NiPS (P2_13, No. 198) / DFT (r2SCAN) / photon-energy span of the hyperbolic band 0.00 eV / CIE 1976 a,b chroma 5 / L* 72 / a* (CIE 1976 L*a*b*) -1 / CIE 1976 colour parameter b* -5 / lowest principal plasma energy 2.83 eV
Ca-Cu-Al compound CaCu2Al2 (I4/mmm, No. 139) / DFT (r2SCAN) / photon-energy span of the hyperbolic band 0.00 eV / CIE 1976 a,b chroma 9 / L* 86 / a* (CIE 1976 L*a*b*) -2 / CIE 1976 colour parameter b* 8 / lowest principal plasma energy 5.78 eV
In2NbMoS4 (Pmm2) / DFT (r2SCAN) / photon-energy span of the hyperbolic band 1.01 eV / CIE 1976 a,b chroma 3 / L* 71 / a* (CIE 1976 L*a*b*) -3 / CIE 1976 colour parameter b* 0.00 / lowest principal plasma energy 0.31 eV
Pt-Tl-Bi compound PtTl2Bi2 (P4bm, No. 100) / r2SCAN+rVV10 / photon-energy span of the hyperbolic band 0.00 eV / CIE 1976 a,b chroma 3 / L* 83 / a* (CIE 1976 L*a*b*) -2 / CIE 1976 colour parameter b* 2 / lowest principal plasma energy 3.26 eV
Ta2BSe2 (R-3m, No. 166) / r2SCAN+rVV10 / photon-energy span of the hyperbolic band 0.17 eV / CIE 1976 a,b chroma 6 / L* 63 / a* (CIE 1976 L*a*b*) -1 / CIE 1976 colour parameter b* -6 / lowest principal plasma energy 1.61 eV
Y3Si2C2 (Cmmm, No. 65) / r2SCAN+rVV10 / photon-energy span of the hyperbolic band 0.00 eV / CIE 1976 a,b chroma 3 / L* 70 / a* (CIE 1976 L*a*b*) 0.00 / CIE 1976 colour parameter b* 3 / lowest principal plasma energy 2.10 eV
barium iridium silicide (BaIrSi) (P2_13, No. 198) / DFT (r2SCAN) / photon-energy span of the hyperbolic band 0.00 eV / CIE 1976 a,b chroma 4 / L* 75 / a* (CIE 1976 L*a*b*) -4 / CIE 1976 colour parameter b* 1 / lowest principal plasma energy 2.91 eV
In3NbMoS4 (P3m1) / DFT (r2SCAN) / photon-energy span of the hyperbolic band 0.63 eV / CIE 1976 a,b chroma 13 / L* 72 / a* (CIE 1976 L*a*b*) 13 / CIE 1976 colour parameter b* 0.00 / lowest principal plasma energy 0.62 eV
hafnium mercury boride (Hf3Hg2B4) (P-3m1, No. 164) / r2SCAN+rVV10 / photon-energy span of the hyperbolic band 0.00 eV / CIE 1976 a,b chroma 4 / L* 80 / a* (CIE 1976 L*a*b*) 1 / CIE 1976 colour parameter b* 4 / lowest principal plasma energy 2.42 eV
Ba-Mg-In compound BaMg3In (I4mm, No. 107) / DFT (r2SCAN) / photon-energy span of the hyperbolic band 0.00 eV / CIE 1976 a,b chroma 6 / L* 80 / a* (CIE 1976 L*a*b*) 5 / CIE 1976 colour parameter b* -1 / lowest principal plasma energy 3.71 eV
barium mercury germanide (BaHgGe) (P6_3/mmc, No. 194) / DFT (r2SCAN) / photon-energy span of the hyperbolic band 0.00 eV / CIE 1976 a,b chroma 11 / L* 74 / a* (CIE 1976 L*a*b*) 7 / CIE 1976 colour parameter b* 9 / integrated solar absorptance A_sol of an optically flat surface 52 %
scandium beryllium phosphide (ScBe2P2) (P-3m1, No. 164) / DFT (r2SCAN) / photon-energy span of the hyperbolic band 0.70 eV / CIE 1976 a,b chroma 5 / L* 65 / a* (CIE 1976 L*a*b*) 1 / CIE 1976 colour parameter b* -5 / lowest principal plasma energy 2.50 eV
B2 PdMg / DFT (r2SCAN) / photon-energy span of the hyperbolic band 0.00 eV / CIE 1976 a,b chroma 10 / L* 83 / a* (CIE 1976 L*a*b*) 0.00 / CIE 1976 colour parameter b* 10 / lowest principal plasma energy 7.85 eV
C15b Cu5Zr / DFT (r2SCAN) / photon-energy span of the hyperbolic band 0.00 eV / CIE 1976 a,b chroma 4 / L* 81 / a* (CIE 1976 L*a*b*) 3 / CIE 1976 colour parameter b* 3 / lowest principal plasma energy 4.07 eV
Ca-Zn-Ga compound CaZnGa (Imm2, No. 44) / DFT (r2SCAN) / photon-energy span of the hyperbolic band 0.00 eV / CIE 1976 a,b chroma 5 / L* 83 / a* (CIE 1976 L*a*b*) -3 / CIE 1976 colour parameter b* 4 / lowest principal plasma energy 3.67 eV
Na-Ni-Ga compound Na8Ni3Ga4 (P-3m1, No. 164) / r2SCAN+rVV10 / photon-energy span of the hyperbolic band 0.00 eV / CIE 1976 a,b chroma 12 / L* 87 / a* (CIE 1976 L*a*b*) -1 / CIE 1976 colour parameter b* 11 / lowest principal plasma energy 2.57 eV